Relaxed structures from a DFT study of an O vacancy near the interface of orthorhombic HfO2(100) on amorphous SiO2

They can include metastable forms and reference structures, such as a clean host or a free molecule. Learned potentials proposed many of the starting structures, and made any amorphous part.

A periodic cell (Hf50O173Si37, charge +1, net moment 1 μB), relaxed in r2SCAN:
260
Lattice="11.2608 0 0 0.0512 11.2991 0 0 0 25.829" pbc="T T T"
O 9.632 7.996 0.039
O 6.689 1.091 0.122
O 2.844 6.038 0.07
O 11.154 10.213 0.052
O 4.934 7.648 0.215
O 9.267 1.895 0.259
O 0.362 6.809 0.262
O 7.237 8.861 0.286
O 4.857 4.162 0.368
O 2.436 10.948 0.388
Hf 9.062 4.13 0.91
Hf 2.376 1.847 0.956
Hf 1.088 5.005 0.965
Hf 3.556 9.352 1.126
Hf 11.242 8.575 1.223
Hf 5.858 2.803 1.316
Hf 4.592 5.881 1.258
Hf 6.799 10.71 1.254
Hf 10.403 0.617 1.433
Hf 8.177 7.384 1.416
O 8.744 10.719 1.749
O 4.208 1.611 1.767
O 10.855 3.711 1.803
O 6.528 6.191 1.854
O 1.863 8.434 1.867
O 0.933 1.092 2.433
O 7.647 3.33 2.365
O 1.996 3.391 2.421
O 5.309 10.059 2.389
O 8.843 5.59 2.549
O 3.14 5.566 2.582
O 4.147 7.875 2.647
O 9.87 7.907 2.571
O 6.449 1.029 2.703
O 10.979 10.2 2.68
O 0.685 6.139 2.903
O 5.259 4.022 2.987
O 7.469 8.629 3.002
O 3.012 10.681 3.003
O 9.751 1.641 3.093
Hf 4.594 0.527 3.605
Hf 0.243 2.85 3.594
Hf 7.014 5.102 3.619
Hf 2.408 7.307 3.605
Hf 9.226 9.663 3.722
Hf 7.905 1.817 3.999
Hf 3.401 4.068 3.985
Hf 10.242 6.285 4.014
Hf 5.626 8.556 3.965
Hf 1.253 10.843 3.975
O 3.468 1.975 4.436
O 10.282 4.224 4.494
O 5.783 6.494 4.465
O 1.235 8.752 4.486
O 8.049 11.065 4.515
O 0.493 1.294 4.999
O 7.253 3.56 5.018
O 5.031 10.32 5.004
O 2.731 5.806 5.076
O 9.515 8.082 5.056
O 1.65 3.547 5.187
O 8.415 5.812 5.183
O 3.906 8.053 5.242
O 10.665 10.343 5.249
O 6.127 1.298 5.279
O 9.105 2.017 5.744
O 4.636 4.244 5.698
O 0.164 6.51 5.709
O 6.902 8.788 5.688
O 2.449 11.049 5.705
Hf 2.276 1.805 6.253
Hf 9.05 4.073 6.268
Hf 4.539 6.319 6.258
Hf 0.052 8.603 6.255
Hf 6.81 10.857 6.263
Hf 10.302 0.63 6.599
Hf 5.812 2.866 6.635
Hf 1.338 5.109 6.637
Hf 8.068 7.394 6.59
Hf 3.619 9.64 6.599
O 10.885 3.947 7.142
O 6.38 6.202 7.098
O 1.89 8.526 7.128
O 4.1 1.723 7.163
O 8.629 10.776 7.155
O 0.822 1.115 7.57
O 9.856 7.917 7.636
O 5.378 10.19 7.626
O 7.594 3.414 7.68
O 3.133 5.624 7.671
O 8.739 5.645 7.808
O 10.981 10.16 7.811
O 6.501 1.13 7.921
O 1.977 3.357 7.89
O 4.248 7.933 7.85
O 0.75 6.231 8.338
O 7.486 8.521 8.345
O 9.73 1.723 8.415
O 5.221 3.937 8.403
O 3.055 10.77 8.37
Hf 2.475 7.398 8.846
Hf 4.72 0.624 8.909
Hf 0.17 2.866 8.912
Hf 6.907 5.186 8.871
Hf 9.168 9.696 8.862
Hf 1.204 10.773 9.125
Hf 10.148 6.393 9.162
Hf 7.891 1.904 9.31
Hf 3.395 4.031 9.304
Hf 5.667 8.66 9.273
O 5.667 6.564 9.686
O 1.201 8.72 9.67
O 10.243 4.318 9.786
O 3.527 1.943 9.963
O 8.222 11.196 9.959
O 0.64 1.214 10.086
O 2.712 5.828 10.238
O 9.536 8.14 10.242
O 5.144 10.422 10.215
O 7.241 3.683 10.369
O 8.358 5.947 10.397
O 10.657 10.344 10.368
O 6.141 1.426 10.572
O 1.582 3.543 10.573
O 3.851 8.176 10.564
O 4.596 4.285 11.037
O 11.252 6.555 10.998
O 6.944 8.885 10.988
O 9.096 2.182 11.143
O 2.256 10.788 11.122
Hf 8.983 4.241 11.449
Hf 4.452 6.377 11.415
Hf 0.101 8.633 11.421
Hf 2.194 1.527 11.451
Hf 6.691 10.901 11.631
Hf 9.917 0.396 11.682
Hf 1.25 5.284 11.786
Hf 8.195 7.516 11.843
Hf 5.86 2.999 12.01
O 6.36 6.323 12.172
Hf 3.309 9.444 12.316
O 10.839 3.998 12.402
O 1.764 8.215 12.365
O 0.285 1.463 12.614
O 8.414 11.004 12.588
O 3.002 5.82 12.812
O 9.874 8.117 12.904
O 3.448 0.994 12.955
O 8.749 5.736 13.023
O 10.93 10.289 12.992
O 6.064 1.228 13.087
O 7.41 3.731 13.14
O 5.138 10.319 13.052
O 1.971 3.274 13.164
O 4.59 7.709 13.185
Si 0.361 2.91 13.256
O 4.592 3.42 13.582
Si 6.07 7.193 13.58
O 7.279 8.213 13.583
Si 4.771 0.479 13.743
O 0.79 5.807 13.762
Si 10.304 9.21 14.034
Si 7.702 5.054 14.074
Si 3.202 3.506 14.331
Si 2.267 6.113 14.292
O 2.699 9.854 14.258
O 6.433 5.951 14.622
O 11.181 2.907 14.77
O 0.295 8.697 14.915
O 2.884 4.868 15.143
O 2.501 7.401 15.238
Si 1.868 8.898 15.219
O 9.194 9.453 15.215
O 4.734 0.606 15.383
O 2.895 2.373 15.463
O 8.495 4.679 15.472
Si 4.107 1.772 16.34
Si 10.889 2.757 16.266
O 9.422 7.022 16.343
O 9.66 1.774 16.565
O 5.196 2.981 16.569
Si 9.146 8.627 16.603
Si 9.217 5.463 16.669
O 1.76 9.48 16.814
O 10.534 4.368 16.945
O 7.738 8.894 17.396
O 0.729 2.632 17.454
O 7.593 2.833 17.613
O 10.385 9.126 17.565
Si 6.094 3.371 17.843
Si 0.551 9.816 17.788
O 3.601 1.381 17.854
Si 8.84 1.925 17.973
O 6.175 4.957 18.187
O 8.72 5.357 18.188
O 0.309 0.06 18.363
Si 11.104 3.584 18.444
O 8.457 0.512 18.601
Si 7.064 8.711 18.877
O 9.847 2.749 19.006
O 5.541 2.568 19.125
Si 7.383 5.621 19.062
O 5.464 8.912 19.163
Si 4.155 1.771 19.347
O 7.318 7.19 19.293
O 0.648 4.463 19.419
O 0.893 9.448 19.511
O 1.427 6.933 19.627
O 7.793 9.706 19.929
Si 0.283 11.017 19.967
O 4.492 0.411 20.125
Si 8.54 11.112 20.067
O 3.253 2.659 20.392
Si 1.251 5.535 20.439
O 7.548 4.933 20.493
Si 1.634 8.286 20.471
O 3.159 8.742 20.533
O 10.068 10.815 20.505
Si 4.786 8.723 20.643
O 2.697 5.119 20.938
O 1.132 0.404 21.062
O 7.904 0.838 21.139
O 5.129 4.288 21.206
Si 3.603 3.887 21.442
O 5.273 7.364 21.357
O 0.202 5.717 21.636
Si 4.673 0.104 21.712
O 5.224 9.879 21.685
Si 6.616 4.541 21.757
O 0.779 8.231 21.839
O 7.27 3.187 22.308
Si 7.237 1.59 22.396
O 3.279 0.263 22.453
O 5.711 1.081 22.458
Si 1.73 0.623 22.58
Si 0.371 6.89 22.758
O 6.53 5.704 22.875
Si 5.522 6.978 22.926
O 3.382 3.696 23.031
O 1.446 2.129 23.079
O 4.119 6.685 23.636
O 10.304 6.892 23.647
O 1.161 10.879 23.647
O 8.075 1.275 23.744
O 1.638 6.582 23.658
O 6.222 8.194 23.75
Si 2.516 2.858 24.129
Si 2.855 7.063 24.624
O 3.31 1.738 24.941
O 2.723 8.582 25.13
Si 7.902 1.9 25.221
Si 10.131 6.475 25.242
Si 5.872 8.686 25.241
Si 1.124 11.064 25.25
O 7.426 3.414 25.528
O 1.852 3.593 25.459
O 10.635 4.833 25.464
O 5.203 10.118 25.6
O 0.567 1.242 25.733
O 8.58 5.91 25.771

A periodic cell (Hf50O173Si37), relaxed in r2SCAN:
260
Lattice="11.2608 0 0 0.0512 11.2991 0 0 0 25.829" pbc="T T T"
O 9.639 7.98 0.002
O 11.158 10.229 0.031
O 6.698 1.082 0.141
O 2.866 6.018 0.165
O 4.93 7.644 0.215
O 9.264 1.911 0.303
O 0.334 6.765 0.324
O 7.231 8.845 0.266
O 4.844 4.139 0.427
O 2.446 10.921 0.393
Hf 2.402 1.845 0.942
Hf 9.07 4.118 0.952
Hf 1.084 4.956 0.95
Hf 3.541 9.293 1.083
Hf 11.247 8.579 1.182
Hf 4.612 5.877 1.285
Hf 6.8 10.691 1.25
Hf 10.422 0.615 1.433
Hf 5.871 2.791 1.357
Hf 8.192 7.382 1.4
O 8.752 10.702 1.744
O 4.22 1.588 1.782
O 10.862 3.683 1.838
O 6.552 6.178 1.869
O 1.848 8.417 1.887
O 0.948 1.088 2.447
O 7.67 3.317 2.42
O 2.016 3.393 2.43
O 5.317 10.047 2.395
O 9.891 7.899 2.549
O 8.858 5.585 2.571
O 4.151 7.874 2.639
O 6.462 1.011 2.721
O 3.219 5.563 2.663
O 10.993 10.19 2.667
O 0.72 6.099 2.945
O 5.291 3.979 3.042
O 7.479 8.619 2.996
O 3.017 10.662 3.023
O 9.763 1.613 3.117
Hf 4.592 0.507 3.599
Hf 0.262 2.837 3.607
Hf 7.031 5.092 3.639
Hf 2.415 7.294 3.608
Hf 9.238 9.657 3.705
Hf 7.915 1.806 4.013
Hf 3.417 4.053 4.013
Hf 10.266 6.274 4.01
Hf 5.631 8.552 3.956
Hf 1.259 10.832 3.971
O 3.473 1.952 4.452
O 10.292 4.211 4.515
O 5.794 6.488 4.474
O 1.237 8.739 4.494
O 8.058 11.047 4.522
O 0.5 1.28 5.012
O 9.523 8.071 5.042
O 5.04 10.31 5.014
O 7.262 3.554 5.053
O 2.729 5.799 5.113
O 1.663 3.53 5.213
O 8.428 5.801 5.197
O 3.915 8.044 5.233
O 10.665 10.335 5.243
O 6.144 1.29 5.303
O 4.642 4.238 5.726
O 0.161 6.498 5.727
O 6.908 8.78 5.686
O 2.446 11.033 5.715
O 9.113 2.014 5.759
Hf 2.29 1.786 6.263
Hf 9.06 4.068 6.28
Hf 4.549 6.318 6.264
Hf 0.066 8.593 6.25
Hf 6.818 10.849 6.266
Hf 10.314 0.623 6.593
Hf 1.351 5.104 6.648
Hf 8.08 7.391 6.581
Hf 3.632 9.631 6.598
Hf 5.828 2.863 6.653
O 6.393 6.187 7.103
O 1.905 8.505 7.121
O 4.108 1.717 7.172
O 10.885 3.945 7.162
O 8.631 10.772 7.155
O 0.823 1.12 7.57
O 9.859 7.917 7.624
O 5.393 10.19 7.643
O 7.604 3.417 7.709
O 3.141 5.626 7.681
O 8.745 5.651 7.82
O 4.261 7.928 7.829
O 10.989 10.161 7.793
O 6.496 1.142 7.945
O 1.975 3.365 7.913
O 0.758 6.218 8.345
O 7.493 8.509 8.329
O 9.728 1.726 8.422
O 5.232 3.925 8.425
O 3.064 10.761 8.357
Hf 4.719 0.63 8.936
Hf 0.173 2.864 8.928
Hf 6.917 5.187 8.896
Hf 2.491 7.384 8.857
Hf 9.185 9.691 8.854
Hf 1.214 10.775 9.117
Hf 10.164 6.386 9.17
Hf 7.889 1.915 9.334
Hf 3.404 4.019 9.33
Hf 5.671 8.659 9.269
O 1.197 8.714 9.634
O 5.664 6.561 9.672
O 10.276 4.314 9.839
O 3.503 1.948 9.937
O 8.225 11.205 9.935
O 0.619 1.207 10.067
O 2.698 5.801 10.245
O 9.554 8.125 10.206
O 5.101 10.415 10.246
O 10.661 10.327 10.328
O 7.261 3.696 10.407
O 8.371 5.938 10.375
O 3.855 8.147 10.489
O 6.138 1.441 10.594
O 1.58 3.517 10.618
O 6.955 8.914 10.939
O 4.61 4.276 11.046
O 11.247 6.523 11.021
O 9.096 2.191 11.144
O 2.26 10.818 11.07
Hf 4.425 6.366 11.421
Hf 0.127 8.623 11.413
Hf 2.166 1.555 11.467
Hf 9.007 4.248 11.493
Hf 9.948 0.402 11.638
Hf 6.706 10.925 11.637
Hf 8.192 7.526 11.805
Hf 1.207 5.233 11.871
Hf 5.884 3.049 12.107
O 6.346 6.319 12.136
Hf 3.365 9.479 12.209
O 1.825 8.22 12.259
O 0.309 1.464 12.546
O 10.78 3.942 12.596
O 8.437 11.027 12.555
O 2.984 5.809 12.819
O 9.851 8.161 12.841
O 3.491 1.056 12.899
O 10.954 10.3 12.908
O 8.755 5.792 12.959
O 5.162 10.362 13.04
O 6.095 1.268 13.108
O 4.597 7.722 13.129
O 7.456 3.789 13.223
O 1.881 3.298 13.27
Si 0.291 2.801 13.438
Si 6.076 7.199 13.543
O 7.266 8.242 13.511
O 4.539 3.458 13.588
Si 4.78 0.52 13.737
O 0.782 5.883 13.774
Si 10.281 9.259 13.972
Si 7.805 5.148 14.132
O 2.697 9.911 14.053
Si 2.263 6.17 14.313
Si 3.156 3.548 14.379
O 6.461 5.992 14.601
O 0.301 8.719 14.78
O 11.09 2.404 14.886
Si 1.87 9.005 15.083
O 9.162 9.6 15.088
O 2.879 4.93 15.17
O 2.532 7.512 15.162
O 4.742 0.679 15.364
O 2.85 2.37 15.459
O 8.704 5.018 15.463
Si 11.114 1.55 16.284
Si 4.104 1.842 16.331
O 5.052 3.168 16.485
O 9.553 7.381 16.454
O 1.788 9.804 16.512
O 9.513 1.458 16.616
Si 9.22 8.973 16.6
Si 9.436 5.785 16.702
O 10.819 4.99 16.999
Si 0.545 10.691 17.07
O 7.5 3.069 17.214
O 0.59 2.586 17.311
O 10.452 9.773 17.317
O 7.796 9.16 17.407
Si 6.053 3.592 17.683
O 3.694 1.403 17.841
Si 8.669 2.145 17.806
Si 11.069 3.78 18.069
O 6.126 5.165 18.087
O 8.666 5.579 18.095
O 0.933 0.009 18.514
O 9.703 3.083 18.64
O 7.963 0.985 18.672
Si 7.072 8.911 18.867
O 5.576 2.776 18.995
Si 7.353 5.808 18.969
O 5.453 9.049 19.145
Si 4.275 1.868 19.302
O 0.668 4.311 19.307
O 7.311 7.378 19.267
O 1.26 6.89 19.659
Si 8.411 0.099 19.941
O 7.778 9.94 19.896
Si 0.332 10.934 19.942
O 10.044 11.28 19.941
O 4.75 0.563 20.105
O 0.511 9.352 20.078
O 3.306 2.671 20.345
Si 1.153 5.421 20.339
O 7.473 5.06 20.39
O 3.065 8.727 20.367
Si 1.533 8.222 20.546
Si 4.674 8.782 20.567
O 2.623 5.099 20.9
O 0.948 0.46 21.141
O 5.08 4.374 21.164
O 8.005 0.889 21.266
O 5.173 7.43 21.314
Si 3.572 3.911 21.393
O 0.174 5.504 21.635
Si 4.693 0.188 21.684
Si 6.581 4.625 21.662
O 5.054 9.914 21.668
O 1.086 7.914 22.079
O 7.217 3.267 22.24
O 3.259 0.457 22.315
Si 7.241 1.673 22.412
Si 1.69 0.675 22.54
O 5.75 1.066 22.534
O 6.493 5.775 22.804
Si 0.452 6.598 22.805
Si 5.451 7.019 22.86
O 3.391 3.67 22.995
O 1.397 2.151 23.138
O 4.074 6.683 23.624
O 10.352 6.755 23.657
O 6.158 8.22 23.717
O 1.255 10.889 23.652
O 8.092 1.417 23.77
O 1.605 6.184 23.845
Si 2.528 2.857 24.107
Si 2.81 6.947 24.638
O 3.323 1.741 24.943
O 2.637 8.476 25.138
Si 10.14 6.43 25.246
Si 5.86 8.679 25.219
Si 1.147 11.07 25.236
Si 7.897 1.929 25.26
O 1.883 3.582 25.471
O 10.632 4.779 25.502
O 7.403 3.427 25.618
O 5.188 10.104 25.607
O 0.585 1.24 25.754
O 8.593 5.887 25.796

A periodic cell (Hf50O173Si37, charge +1, net moment 1 μB), relaxed in r2SCAN:
260
Lattice="11.2608 0 0 0.0512 11.2991 0 0 0 25.829" pbc="T T T"
O 9.639 7.999 0.004
O 6.691 1.111 0.132
O 2.846 6.051 0.062
O 11.155 10.234 0.05
O 0.364 6.812 0.248
O 4.934 7.679 0.219
O 9.264 1.926 0.28
O 7.24 8.878 0.28
O 4.841 4.169 0.392
O 2.442 10.96 0.384
Hf 2.385 1.869 0.94
Hf 9.064 4.145 0.925
Hf 1.089 5.007 0.942
Hf 3.555 9.349 1.097
Hf 4.588 5.904 1.247
Hf 11.242 8.583 1.2
Hf 6.797 10.725 1.25
Hf 5.861 2.819 1.331
Hf 10.407 0.634 1.434
Hf 8.18 7.397 1.397
O 4.208 1.622 1.77
O 10.859 3.728 1.815
O 6.528 6.199 1.85
O 8.743 10.735 1.751
O 1.86 8.447 1.859
O 0.934 1.112 2.437
O 7.652 3.346 2.387
O 2.001 3.411 2.419
O 5.305 10.076 2.383
O 3.157 5.586 2.59
O 8.841 5.61 2.559
O 4.145 7.897 2.647
O 9.869 7.924 2.551
O 6.449 1.043 2.713
O 10.982 10.212 2.678
O 0.689 6.16 2.907
O 5.266 4.023 3.013
O 7.468 8.642 2.998
O 3.008 10.696 3.014
O 9.754 1.655 3.103
Hf 4.584 0.542 3.599
Hf 0.246 2.867 3.596
Hf 7.012 5.121 3.623
Hf 2.404 7.325 3.598
Hf 9.224 9.681 3.711
Hf 7.905 1.837 4.004
Hf 3.402 4.086 3.987
Hf 10.246 6.303 4.009
Hf 5.624 8.579 3.959
Hf 1.25 10.862 3.974
O 3.466 1.992 4.445
O 10.285 4.245 4.504
O 5.784 6.515 4.47
O 1.236 8.769 4.49
O 8.053 11.081 4.52
O 0.492 1.312 5.007
O 7.254 3.582 5.032
O 9.516 8.098 5.047
O 5.033 10.34 5.005
O 2.727 5.828 5.079
O 1.652 3.565 5.202
O 8.416 5.831 5.197
O 6.132 1.321 5.296
O 3.912 8.074 5.251
O 10.663 10.361 5.255
O 4.632 4.269 5.71
O 0.161 6.531 5.716
O 6.905 8.812 5.688
O 2.443 11.068 5.716
O 9.107 2.042 5.753
Hf 2.277 1.823 6.26
Hf 9.052 4.095 6.276
Hf 4.539 6.341 6.261
Hf 0.058 8.622 6.257
Hf 6.809 10.88 6.266
Hf 10.306 0.653 6.6
Hf 5.815 2.894 6.642
Hf 1.341 5.135 6.642
Hf 8.07 7.422 6.586
Hf 3.622 9.663 6.604
O 6.377 6.229 7.108
O 1.891 8.543 7.136
O 4.094 1.752 7.174
O 10.88 3.975 7.156
O 8.624 10.802 7.163
O 0.817 1.153 7.58
O 9.851 7.95 7.633
O 5.378 10.223 7.63
O 7.591 3.448 7.692
O 3.124 5.665 7.67
O 8.73 5.686 7.825
O 10.982 10.193 7.819
O 6.489 1.173 7.938
O 1.972 3.396 7.911
O 4.243 7.967 7.862
O 0.747 6.256 8.346
O 7.484 8.543 8.344
O 9.727 1.752 8.424
O 5.219 3.959 8.417
O 3.052 10.794 8.38
Hf 4.712 0.659 8.931
Hf 0.172 2.893 8.929
Hf 6.903 5.218 8.893
Hf 2.478 7.421 8.868
Hf 9.174 9.723 8.87
Hf 1.205 10.8 9.143
Hf 10.151 6.421 9.174
Hf 7.887 1.933 9.321
Hf 3.398 4.048 9.335
Hf 5.667 8.684 9.285
O 5.653 6.589 9.69
O 1.196 8.745 9.674
O 10.257 4.349 9.811
O 8.206 11.223 9.944
O 3.506 1.967 9.984
O 0.624 1.239 10.1
O 2.71 5.841 10.245
O 9.542 8.161 10.237
O 5.142 10.452 10.216
O 7.259 3.714 10.376
O 8.36 5.971 10.396
O 10.648 10.367 10.367
O 6.139 1.465 10.586
O 1.58 3.555 10.602
O 3.848 8.2 10.573
O 4.614 4.307 11.046
O 11.249 6.57 11.016
O 6.947 8.915 10.98
O 9.093 2.209 11.144
O 2.23 10.815 11.136
Hf 4.436 6.404 11.444
Hf 0.101 8.66 11.435
Hf 2.159 1.566 11.496
Hf 8.993 4.273 11.474
Hf 6.696 10.931 11.632
Hf 9.936 0.433 11.687
Hf 1.22 5.281 11.832
Hf 8.19 7.544 11.853
Hf 5.876 3.038 12.058
O 6.351 6.349 12.164
Hf 3.297 9.483 12.337
O 1.767 8.239 12.362
O 10.814 4.003 12.477
O 0.273 1.501 12.625
O 8.425 11.031 12.574
O 2.985 5.824 12.822
O 9.861 8.172 12.903
O 3.444 0.986 12.953
O 8.754 5.778 13
O 5.148 10.331 13.044
O 10.951 10.32 12.976
O 6.063 1.251 13.092
O 1.92 3.282 13.227
O 7.442 3.768 13.169
O 4.588 7.708 13.208
Si 0.295 2.913 13.39
O 4.557 3.422 13.569
Si 6.076 7.193 13.593
O 7.272 8.232 13.58
Si 4.774 0.486 13.745
O 0.782 5.831 13.779
Si 10.295 9.272 14.034
Si 7.779 5.088 14.124
Si 2.26 6.117 14.32
O 2.692 9.866 14.27
Si 3.181 3.51 14.356
O 6.465 5.956 14.622
O 11.064 2.799 14.881
O 0.28 8.734 14.908
O 2.897 4.879 15.161
O 2.49 7.418 15.243
Si 1.85 8.91 15.228
O 9.183 9.595 15.179
O 4.741 0.593 15.378
O 2.898 2.346 15.456
O 8.63 4.797 15.474
Si 0.042 1.752 16.117
Si 4.122 1.765 16.336
O 9.347 7.2 16.295
O 9.769 1.378 16.544
O 5.173 2.998 16.522
Si 9.095 8.774 16.576
Si 9.38 5.623 16.656
O 1.749 9.475 16.822
O 10.829 4.952 16.959
O 0.771 2.648 17.266
O 7.618 2.748 17.325
O 7.692 9.057 17.368
O 10.346 9.273 17.533
Si 6.178 3.334 17.738
Si 8.915 1.938 17.8
Si 0.551 9.836 17.796
O 3.654 1.355 17.85
Si 11.165 3.774 18.039
O 6.223 4.91 18.12
O 8.722 5.45 18.115
O 0.41 0.076 18.398
O 9.871 2.961 18.625
O 8.462 0.662 18.668
Si 7.034 8.786 18.845
O 5.657 2.527 19.045
Si 7.393 5.662 18.974
O 7.242 7.238 19.171
O 5.438 8.99 19.168
Si 4.254 1.771 19.32
O 0.721 4.327 19.293
O 0.862 9.405 19.501
O 1.392 6.873 19.561
O 7.792 9.759 19.901
Si 0.306 10.992 19.982
O 4.576 0.423 20.128
Si 8.55 11.165 20.057
Si 1.222 5.427 20.317
O 3.341 2.653 20.353
O 7.55 5.024 20.439
Si 1.615 8.207 20.421
O 3.132 8.698 20.498
O 10.081 10.831 20.481
Si 4.759 8.739 20.634
O 2.676 5.095 20.891
O 1.152 0.376 21.073
O 7.941 0.818 21.205
O 5.139 4.335 21.156
O 5.273 7.384 21.341
Si 3.622 3.9 21.392
O 0.207 5.63 21.562
Si 4.697 0.125 21.719
Si 6.633 4.585 21.691
O 5.167 9.874 21.714
O 0.776 8.148 21.799
O 7.276 3.22 22.238
O 3.299 0.318 22.448
Si 7.25 1.628 22.396
O 5.734 1.089 22.485
Si 1.747 0.636 22.578
Si 0.377 6.791 22.694
O 6.535 5.718 22.847
Si 5.526 6.988 22.903
O 3.406 3.691 22.99
O 1.447 2.138 23.079
O 1.637 6.526 23.633
O 4.126 6.699 23.63
O 10.32 6.823 23.611
O 1.183 10.89 23.649
O 6.229 8.196 23.745
O 8.085 1.353 23.757
Si 2.535 2.876 24.1
Si 2.839 7.054 24.592
O 3.32 1.763 24.937
O 2.706 8.572 25.113
Si 7.899 1.934 25.237
Si 10.139 6.47 25.216
Si 5.877 8.703 25.227
Si 1.129 11.081 25.247
O 1.863 3.612 25.437
O 10.636 4.828 25.471
O 7.413 3.442 25.565
O 5.208 10.134 25.588
O 0.571 1.258 25.737
O 8.588 5.916 25.771
